Calculated properties

formula; space group; case; method; maximum first-shell Ni–neighbour separation r_max [Å]; perpendicular strain ε⊥ along the (001) normal [%]
NiVO₄; Imma, #74; -1.2% isotropic strain within the (001) plane; r²SCAN; 2.092; 0.733